r²SCAN on HSE06 geometries run on B1 MgO, B on the Mg site adjacent to Na on the Mg site, charge -1, spin 1/2, about Cs symmetry, nucleus: Na with 6 O at 2.17 to 2.23 Å and 1 B at 2.56 Å, part of the defect, 2.56 Å from the atom with the most spin finished: quadrupole coupling eQVzz/h of ²³Na = -1.01 MHz, net spin on the atom (in its Voronoi cell) = 0.005 electrons
HSE06 run on diamond cubic Si (Fd-3m), Au on a lattice site adjacent to F at an interstitial site, lowest-energy structure taken separately for each charge (remark: it may have changed its form) finished: change in formation energy at -2% biaxial strain in the (001) plane in the most favourable orientation (charge +1, Fermi level at the valence band top) = 220 meV, change in formation energy at +2% biaxial strain in the (001) plane in the most favourable orientation (charge +1, Fermi level at the valence band top) = -158 meV
r²SCAN+rVV10 run on zinc blende Al0.67Sc0.33N with C on 4.17% of the anion sites and O on 4.17% of the anion sites, unstressed, disorder represented by a single Al32Sc16C2N44O2 quasirandom cell finished: effective coordination number of C = 4.0, mean bond length of C = 1.957 Å, effective coordination number of O = 3.9, mean bond length of O = 2.030 Å
r²SCAN+rVV10//rev-vdW-DF2 run on Pt(111) with adsorbed cyclo-CCHCH(O)CHCH (remark: the same calculation in rev-vdW-DF2 missed its lab check) finished: formation energy (against H2O(g), CH4(g) and H2(g)) = 6.73 eV
PBEsol ΔSCF on r²SCAN+rVV10 geometries run on bixbyite Y2O3(111) fluorinated to 3.1 bridge-bonded F atoms nm⁻², O atom (in C5HF6O2; bonded to C, and to Y of the surface; one of 2 alike) of reacted hexafluoroacetylacetone (enol) (split into C5HF6O2 (on Y) and H (on O)), 0.52 nm⁻² coverage (remark: its lab check passed, but had no case like this; other products may be lower; less sure, as electrons probably drifted into a level that the hole pulls down) finished: core-level O 1s binding energy (from the vacuum level of the adsorbate-free surface, calibrated to one measured line) = 537.00 eV, core-level O 1s binding-energy shift (relative to the substrate's own line) = 2.78 eV
HSE06 run on zinc-blende GaAs (F-43m), Tc on the Ga site, spin magnetic moments of 1 and 0 μB in charge states +1 and 0, respectively finished: mass-weighted displacement ΔQ between the charge states (+1/0) = 1.05 amu^½ Å, largest displacement of an atom between the charge states (+1/0) = 0.04 Å
HSE06 ΔSCF on r²SCAN+rVV10 geometries run on hydroxylated monoclinic HfO2 (-111) facet with 2.3 terminal OH and 2.3 μ-OH groups per nm², surface O atom (bonded to 3 Hf, and to Hf of the adsorbate; 1.3 Å below the adsorbate-free surface's top heavy atom) beside the adsorbed product of the step O-Hf(NMe2)3* + O → O-Hf(NMe2)2(NMeCH2)* + OH (earlier: Hf(NMe2)4 binds at O-H and loses NMe2 as HNMe2), 0.76 nm⁻² coverage (remark: its lab check passed, but had no case like this; the product may have lower forms) finished: core-level O 1s binding energy (from the vacuum level of the adsorbate-free surface, calibrated to one measured line) = 535.12 eV, core-level O 1s binding-energy shift (relative to the substrate's own line) = -0.07 eV
r2SCAN run on substitutional Mg at the Σ5(210)[001] symmetric tilt grain boundary in fcc Cu, GB area per Mg atom 0.14 nm², pulled perpendicular to the GB at 0 K with Poisson contraction suppressed, GBs spaced 12 Å apart in a 30-site bicrystal of minimum transverse size 3.6 Å finished: mean lateral stress (at the highest normal stress, tension positive) = 7.9 GPa, shear stress on the boundary plane (at the highest normal stress) = 0.0 GPa